DFT results

At the PBE0-D3(BJ)//ωB97X-D3(BJ) level, the fragmentation of an isolated CF3CHFCF3 molecule into CF3CHF⁻ and CF3 upon electron attachment (parent molecule: 1,1,1,2,3,3,3-heptafluoropropane) (remark: not checked against measurements) shows a reaction threshold energy from thermochemistry at 0 K of 2.44 eV.
According to HSE06-D3(BJ)//r2SCAN+rVV10, the reaction [C4H10O3Si]H* + MoO2Cl2 → [C4H10O3Si]MoO2Cl* + HCl at a full inhibitor layer of butyltrihydroxysilane (bound by Si(nBu)(OH)3 + OH* → SiC4H11O3* + H2O; 3.6 per nm²), less one molecule per cell, on amorphous Al2O3 surface with an OH density of 7.2 nm⁻² (simulation cell cross-section 1.11 nm²) (remark: not checked against measurements; an unconfirmed saddle; one patch of a glass that a learned potential made; the reference layer relaxed to a lower form; the slab has a lower form) has an ETS relative to the separated reactants of -0.02 eV and an activation barrier from the adsorbed state of 1.05 eV.
At the DFT-PBEsol level, migration of the Ti interstitial in β-trisilicon tetranitride (P63/m, no. 176) (path: the lowest for long-range travel along one line, charge +2) (remark: the supercell may bias an open shell's anisotropy; not checked against measurements) shows a minimum eigenvalue of ΔPij = Pij(saddle) − ⟨Pij(ground state)⟩, averaged over orientations, P being the elastic dipole tensor (positive for expansion) of -4.0 eV, a second-largest eigenvalue of the migration dipole tensor P_sad − ⟨Pgs⟩, ground state averaged over its orientations, positive sign for dilation of -2.9 eV and a maximum eigenvalue of the elastic dipole difference P_saddle − ⟨Pgs⟩, with ⟨ ⟩ the average over orientations (positive = expansive) of 6.5 eV.
At the r2SCAN+rVV10 level, a 2-atom W cluster on Si(100)-(2×1), with one NH2 and one H on each dimer, and every NH2 on the same side of the row (lowest form found, including any reaction with the surface) (remark: may include a change of the surface itself; an atom lies within the surface; it reacts with the surface, and a lower structure may well be missing) shows a minimum intra-cluster W-W bond length of 2.31 angstrom, a d_min to surface H of 1.68 angstrom, a net Hirshfeld spin moment of the cluster of 0.0 μ_B and an E_adh (vs. isolated cluster at its as-adsorbed geometry, positive if bound) of 7.04 eV.
According to r2SCAN-D4/SMD//B3LYP-D4 with no outer waters, the aqueous conversion of [Sc(NO3)(H2O)5]²⁺ (pentagonal bipyramidal, singlet, ligand bound by 2 O) to [Sc(NO3)(H2O)6]²⁺ (square antiprismatic, singlet, ligand bound by 2 O) (balanced by liquid water; ligand, in any protonation state: nitrate) (remark: not checked against measurements) has a standard Gibbs energy change (ΔG°, 25 °C) of 9.3 kJ mol⁻¹.
At the DFT-r2SCAN level, Ta at the Σ7 (321)/[-111] symmetric tilt GB in bcc Mo (substitutional at a Mo site 3.6 Å from the GB plane, one solute per 0.93 nm²) (remark: this method missed its lab check) shows an impurity segregation energy with respect to the substitutional position in bulk Mo (negative = attractive) of 0.06 eV.
At the r2SCAN+rVV10 level, wurtzite-type AlN with zinc substituted on 8.33% and titanium on 8.33% of the cation sites ((0001)-oriented film at +1% biaxial strain, single Al40Zn4Ti4N48 special quasirandom structure) shows a mean Z* of N normal to the c axis of -2.60 e and a mean BEC of N along c of -2.82 e.
At the transition-state theory on optB88-vdW//r2SCAN+rVV10 level, the reaction O-H* + SiMe2Cl2 → O-SiMe2Cl* + HCl (SiMe2Cl2 = dichlorodimethylsilane) on amorphous SiO2 surface with an OH density of 4.1 nm⁻² (1.45 nm² supercell, gas pressure 10 Pa) (remark: not checked against measurements; one patch of a glass that a learned potential made; the reference surface relaxed to a lower form; the slab has a lower form) shows a log10 k_des (k_des in s⁻¹) for the gaseous product at 250 °C of 13.0.
According to optB88-vdW//rev-vdW-DF2, the reaction CNH2* → NH2* + C* on Si-terminated ZrSi2(021) (axes c < a < b) (remark: the same calculation in rev-vdW-DF2 missed its lab check) has a transition-state energy relative to the adsorbed reactant of 0.55 eV.
According to r2SCAN+rVV10, a free-standing (010) film of 6 cation layers cut from polar orthorhombic (Pca21) HfO2 (polar axis c, with 1 H2O taken up on each face per 26 Å² cell) (remark: not checked against measurements; sensitive to the arrangement of H; the k-mesh can miss a band edge) has an electron affinity (EA) based on the bulk conduction band edge, averaged over the top and bottom surfaces of 1.96 eV.
According to DFT-HSE06, a single W adatom on 2% biaxially tensile-strained freestanding monolayer 2H-WS2 (remark: the same atoms are lower as another defect; a charge is only barely stable; such values missed their lab check) has a trap level Et − Ev (-1/0) of 1.82 eV, a trap depth Ec − Et (-1/0) of 0.05 eV and an absolute (0/-1) transition level (vacuum level = 0) of -4.20 eV.
At the RPBE//rev-vdW-DF2 level, the dissociation of SiClOC(CH3)(CHC(CH3)(O))* into acac* and SiCl* on Si-terminated RhSi(011) (MnP structure, b < a < c setting) (acac: acetylacetonate) shows a transition-state energy relative to the adsorbed reactant of 1.10 eV.
According to RPA+rSE@PBEsol//r2SCAN+rVV10, HNMe2 adsorbed on Si0.5Ge0.5(100)-(2×1), with one H on each dimer atom (adsorbed without dissociation, 0.82/nm²) (remark: not checked against measurements; one random arrangement of the alloy) has an adsorption energy E_ads (negative = exothermic) of -0.35 eV.
According to RPBE//rev-vdW-DF2, Al(CH3CH(CH2)CH3)* + H* → Al* + CH3CH(CH3)CH3* on Al/Sc-terminated Al3Sc(111) (remark: this method puts whole depositions too far uphill) has an energy change of the surface reaction, each species adsorbed on its own of 0.04 eV.
According to rev-vdW-DF2//r2SCAN+rVV10, the etch reaction ScF3(s) + PMe3(g) → ScF3(PMe3)(g) of crystalline ScF3 (Pm-3m) (remark: only r2SCAN+rVV10 has a lab check's verdict) has an overall reaction energy per atom removed of 1.99 eV.
At the RPBE//rev-vdW-DF2 level, Co(cyclo[CCHCHCHCH])(CO)2 adsorbed on Si-terminated CoSi2(111) (remark: the same calculation in rev-vdW-DF2 missed its lab check; some starts fell apart, so it may be short-lived) shows a formation energy referenced to solid Co and gas-phase CH4, H2O and H2 of 10.88 eV.
According to r2SCAN+rVV10, tetrakis(ethylmethylamido)hafnium adsorbed on a full inhibitor layer of aniline (bound by aniline → C6H6N* + ½ H2; 2.0 per nm²), less one molecule per cell, on clean W(110) (simulation cell cross-section 1.48 nm²) (remark: not checked against measurements) has an energy change on adsorption of the intact molecule (negative if bound) of -2.09 eV.
According to r2SCAN with semicore states, an In atom (bonded to 5 O at 2.03 to 2.32 Å) in amorphous In-Ga-Zn oxide (In:Ga:Zn = 5:1:6) (defect-free, quenched sample 2) (remark: such values missed their lab check, which had only other elements; a learned potential made the glass) has a quadrupole coupling constant C_Q of ¹¹⁵In of -263 MHz.
According to rev-vdW-DF2, the reaction Hf(N(CH3)2)* → Hf(CH3NCH2)* + H* on Hf/N-terminated HfN(100) (remark: the program warned about an electronic state; the barrier may be too low, as DFT didn't follow the whole path) has a C-H bond length in the transition state (breaking bond) of 1.49 angstrom, a magnitude of the TS imaginary frequency with the slab atoms held fixed of 1131 cm-1, a net Bader charge of the adsorbate at the transition state of -0.17 e and a zero-point energy correction to the forward activation energy of -0.15 eV.
According to rev-vdW-DF2, an interstitial O atom beneath the Rh(110) surface (1.6 O atoms/nm², lowest-energy site 2.15–4.3 Å below the surface) has a maximum displacement of the host atoms of 0.44 angstrom and an energy penalty for host lattice deformation of 1.89 eV.
At the CCSD(T)//ωB97X-D3(BJ) level, dissociative electron attachment to gas-phase CrOCl yielding CrO⁻ + Cl (remark: not checked against measurements; some of this molecule's thresholds have a large triples correction; a ground state's spin is unsure) shows a reaction threshold energy from thermochemistry at 0 K of 3.35 eV.
According to DFT-r2SCAN, an O atom (bonded to 1 In and 3 Zn; 3.46 Å from the defect) at an O vacancy holding two H (charge +2; as one H on metal and a hydroxyl; the missing O was bonded to 2 In, 1 Ga and 1 Zn; nearest metals Zn at 2.0 Å, Ga at 2.1 Å, In at 2.6 Å, In at 2.7 Å and Ga at 3.3 Å) in amorphous InGaZnO4 of low density (4.75 g/cm³) (remark: such values missed their lab check; a learned potential made the glass) has a NQCC C_Q for ¹⁷O of -1.68 MHz and an asymmetry parameter η of the electric field gradient tensor of 0.39.
At the RPBE//rev-vdW-DF2 level, a layer of NH2 adsorbed on the nitrogen-terminated (10-11) face of epsilon-TaN (cell cross-section 1.12 nm^2) (remark: not checked against measurements; the surface itself rearranges) shows an integral formation energy per adsorbate at 11.6 nm⁻², NH3(g)/H2(g) references of -0.22 eV.
At the BEEF-vdW on rev-vdW-DF2 geometries level, an ordered monolayer of the carboxylic acid C5H10O2 (R-COOH → RCOO* + ½ H2, R = butyl) on bare Au(111) (remark: not checked against measurements; without the herringbone reconstruction; a small difference, which magnifies errors) shows a ΔE per added molecule (3.92 → 4.58 molecules/nm², ΔE < 0 favorable) of -0.2 eV and a ΔE per added molecule (4.58 → 5.49 molecules/nm², ΔE < 0 favorable) of 1.2 eV.
At the DFT-HSE06 level, a germanium dangling bond with two Si back-bonds and one Ge back-bond near the SiO2/Si0.25Ge0.75(001) interface, Si0.25Ge0.75 relaxed (in the Si0.25Ge0.75, 1.4 Å away from interface 1) (remark: one site in one model; this method failed its lab check on Si and SiC) shows a (0/-1) charge transition level above the VBM of Si0.25Ge0.75 of 0.51 eV.
According to DFT-r2SCAN, a free-standing 1.17 nm thick (001) film of MoSi2 (I4/mmm) (9 atomic layers, both faces Si-terminated and cut 1.29 Å above the next Mo layer, with 9.7 F atoms/nm² adsorbed in an ordered layer on the top face, 300 K, current along [110]) (remark: not checked against measurements) has a width-normalised ballistic conductance for a chemical potential shift of -0.2 eV of 5.72 G₀/nm, a width-normalised ballistic conductance for a chemical potential shift of -0.1 eV of 5.29 G₀/nm, a width-normalised ballistic conductance for a chemical potential shift of +0.1 eV of 5.23 G₀/nm and a width-normalised ballistic conductance for a chemical potential shift of +0.2 eV of 5.37 G₀/nm.
At the PBE0-D3(BJ) level, the gas-phase reaction Al(N(CH3)2)2(CH3) → Al(N(CH3)2)(CH3N)(CH3) + CH3 (remark: not checked against measurements) shows a ΔrH(298 K) of 350.1 kJ mol⁻¹ and a reaction entropy ΔS at T = 298 K and p = 1 bar of 191 J/(mol K).
At the rev-vdW-DF2 level, the reaction Al(acac)I* → AlI* + acac* on Al-terminated θ-CuAl2(001) (acac: acetylacetonate) (remark: this method missed its lab check; the surface itself rearranges) shows a transition-state energy relative to the adsorbed reactant of 1.05 eV.
At the detailed balance with unit sticking on optB88-vdW//rev-vdW-DF2 level, AlCl3 adsorbed on NiAl(110) exposing both Al and Ni atoms (remark: the same calculation in rev-vdW-DF2 missed its lab check on binding energies) shows a log10(k_des/s⁻¹) at 200 °C of -1.4, a log10(k_des/s⁻¹) at 300 °C of 1.6 and a log10(k_des/s⁻¹) at 400 °C of 3.7.
At the ωB97M-V/C-PCM//B3LYP-D4 level, Si–H bond cleavage by H2O in the Si(GeH3)(SiH3)(OH)–H cluster model of SiGe in aqueous solution (adduct-free direct route in pure H₂O, 3 explicit waters in addition to the reactants) (remark: this method missed its lab check) shows a Gibbs energy change ΔG for forming the prereaction complex from the separated reactants at 25 °C of 18.3 kJ mol⁻¹, a Gibbs energy of activation Δ‡G from separated reactants (silicon–oxygen bond formation, silicon–hydrogen bond cleavage and 3 hydrogen transfers, T = 25 °C) of 119.4 kJ mol⁻¹ and a ΔGPC relative to isolated reactants (T = 25 °C) of -64.0 kJ mol⁻¹.
At the r2SCAN-D4//ωB97X-D3(BJ) level, gaseous TiF4(OH2) (name: aquatetrafluorotitanium) (remark: not checked against measurements; DFT may falsely share the charge between the ion's pieces) shows an adiabatic ionisation energy (cation relaxes to weakly associated fragments) of 11.64 eV.
According to r2SCAN on HSE06 geometries, a native O interstitial in monoclinic zirconium oxide (charge -1, spin 1/2, about C1 symmetry, nucleus: Zr with 7 O at 2.06 to 2.29 Å, 3.19 Å from the atom with the most spin) (remark: this charge is never the stable one; the isotropic part is numerically unsure by about 3 MHz; the isotropic part lacks core polarization; in a test radical the isotropic part was over 25% off the all-electron value) has an isotropic ⁹¹Zr HFCC of 6.25 MHz.